When thermal ALD of Ru on Ru(101̄5) using Ru(DMPD)(EtCp) followed by H₂O (doses: 10 Pa for 2 s then 100 Pa for 10 s, with 5 s purges, dmpd: 2,4-dimethylpentadienyl) is calculated with a mean-field microkinetic model on r2SCAN+rVV10//rev-vdW-DF2 (worse than guessing on published processes) (remark: this model missed its lab check; every site acts as a step edge in the model; the precursor already loosens a ligand as it lands; the model has no sink for the precursor's carbon, so any that stays limits growth; no growth of Ru, with solid C favoured; that may be false, as this functional puts deposition too far uphill), the net GPC (Ru, 100 °C) is 0.00 atoms/nm².